* gaseous InMe2(NEtMe)⁻, doublet, anion of: (ethylmethylamido)dimethylindium: ωB97X-D3(BJ) Hirshfeld atomic charge of In 0.17 e, Hirshfeld charge on each CH3 ligand -0.34 e, NMeEt ligand charge (Hirshfeld) -0.48 e, In Hirshfeld spin population 0.69, Hirshfeld spin population on each methyl ligand 0.09, Hirshfeld ρ_spin(NEtMe) 0.12